Calculated properties

## Ni2SnPbO6 (R3)
HISS results
bulk modulus: 186 GPa

## BaCaAgBi (F-43m)
WC results
volume per atom: 31 A^3/atom

## ScInPbI6 (P312)
r2SCANh results
computed minimum direct band gap: 2.874 eV

## Fe2MnPd (Cmmm)
r²SCAN results
remark: not the ground state; doubtful
lowest optical-branch frequency at the BZ center (negative for an imaginary mode): 81.53 cm-1

## Hf2CrN3 (Immm)
MACE-MPA-0 (machine-learned potential) results
Hill shear modulus: 95.45 GPa
Young's modulus E in the Hill approximation: 249.7 GPa
ν_H: 0.308
v_L (polycrystal): 5.451 km s⁻¹
v_t (polycrystal): 2.870 km s⁻¹
Debye temperature Θ_D from the average sound velocity: 432.6 K

## BeLiAgGeS4 (I-4)
CAM-B3LYP+SOC results
lowest optical-branch frequency at the BZ center (negative for an imaginary mode): 76.12 cm-1

## CaMgSe2 (Cmcm)
HSE06 results
computed minimum direct band gap: 3.112 eV

## Cd3Zn2Se2Te3 (Imm2), +1% (010) biaxial strain
HSE12+SOC results
volume per atom: 30 A^3/atom

## SrPtSi3 (I4mm), under an applied pressure of 5 GPa
r²SCAN results
lowest optical-branch frequency at the BZ center (negative for an imaginary mode): 130.0 cm-1

## InGa6P7 (R3m), +1% biaxial strain in the (0001) plane
HSE06 results
computed minimum direct band gap: 1.915 eV
energy relative to the unstrained structure: 2.478 meV per atom
average in-plane stress (σ_xx + σ_yy)/2 (tensile > 0): 1.850 GPa

## Al5C3N (P6_3mc), -3% (10-10) biaxial strain
r²SCAN results
ε_s: 14

## HgZn4S4Te (R3m)
Stillinger-Weber (force field) results
volume per atom: 23 A^3/atom

## AlPdAu6 (I4/mmm)
PBEsol results
remark: without LO-TO splitting
highest-frequency Γ mode without LO–TO splitting: 221 cm-1

## Ca2BiSbO6 (C2/m)
mBJ results
computed minimum direct band gap: 3.740 eV

## BiSbTe2I2 (Pm)
rVV10 results
lowest optical-branch frequency at the BZ center (negative for an imaginary mode): 44.83 cm-1

## Ba3Au2Cd2As4 (P-3m1)
HSE06 results
ΔH_f: -0.9 eV per atom